{"formula": "trigonal Ta2BaO6", "sg": "P-31m", "experiment": "Ta2BaO6 (phase not stated): static permittivity 22 (film, sputtered)", "xc": "PBEsol", "ε_s": 16.4}
{"formula": "BeCd2Zn2Te5", "sg": "Imm2", "xc": "r2SCAN", "ε_s": 10.4}
{"formula": "triclinic CdZn3O2SeS", "sg": "P1", "xc": "r2SCAN", "remark": "doubtful", "ε_s": 11.0}
{"formula": "monoclinic CaO2", "sg": "C2/c", "case": "uniaxial strain ∥ [010]: +1%", "xc": "PBEsol", "ε_s": 9.7}
{"formula": "rhombohedral MoLa6O12", "sg": "R-3", "case": "-0.75% biaxial strain parallel to (10-10)", "xc": "r2SCAN", "ε_s": 30.2}
{"formula": "monoclinic Zr3Cd2O8", "sg": "C2/m", "case": "uniaxial strain ∥ [001]: -0.8%", "xc": "PBEsol", "ε_s": 18.9}
{"formula": "rhombohedral SrB2HfO6", "sg": "R-3c", "xc": "r2SCAN", "ε_s": 10.2}
{"formula": "K2MgGeSe3S", "sg": "Cm", "xc": "PBEsol", "ε_s": 8.8}